Li2S in Fm-3m, on the lattice of Li2Se
functional: DFT (PBE)
effective mass of electrons: 0.44 m_0

As7Gd5Ni6Pd3 in #174
functional: PBE+U
a: 10.06 angstrom
c lattice constant: 4.193 angstrom

HgTe2Zn in #160, +2.4% (11-20) biaxial strain
functional: MACE-MPA-0 (machine-learned potential)
remark: without LO-TO splitting
top zone-centre optical mode: 144 1/cm

CdMnS2 in #160
functional: DFT (PBEsol)
remark: not the ground state
net magnetization: 1.25 Bohr magnetons per atom

AuAg2 in P-3m1
functional: DFT (PBEsol)
min. optical phonon freq. at Γ (imag. as negative): 57.91 1/cm

HfTi2 in C2/m, +2.4% uniaxial strain along [001], other dimensions held
functional: DFT (PBE)
mean nearest-neighbour (NN) spacing: 2.935 angstrom
minimum first-shell distance around Hf: 2.957 angstrom
longest Hf bond length in the first coordination shell: 3.153 angstrom

Ge2Pd5Ru2Si2 in #156
functional: MACE-MPA-0 (machine-learned potential)
remark: without LO-TO splitting
top zone-centre optical mode: 292 1/cm

Ge4HfN8Si in #160, +1.6% (10-10) biaxial strain
functional: PBE+rVV10L
calculated smallest valence-to-conduction band gap at the same k-point: 1.283 eV

Mo3N4Ta in #164
functional: RPBE
density of states N(E) averaged over approximately EF ± 0.2 eV: 0.373 states/eV per atom

CoPd in #164, -1% (0001) biaxial strain
functional: DFT (PBE)
remark: not the ground state
strain along the (0001) plane normal: 0.798 %

Cu2GaMnSe4 in #82
functional: DFT (PBEsol)
calculated bandgap energy: 0.00 eV

Hf2KO6Sc in #123
functional: DFT (PBE)
harmonic mean of the directional hole effective masses: 1.230 m_0